Computed values

Sn3Ge3N8 (R-3m); r²SCAN; lowest optical phonon frequency at Γ (imaginary shown as negative): 134.1 1/cm; isotropic average of the lattice thermal conductivity tensor at 300 K: 30.21 W/(m K); lattice thermal conductivity perpendicular to the c axis at 300 K: 27.55 W/(m K); c-axis κ_lat at 300 K: 35.54 W/(m K); κ_l,avg (300 K, no isotope scattering): 31.64 W/(m K)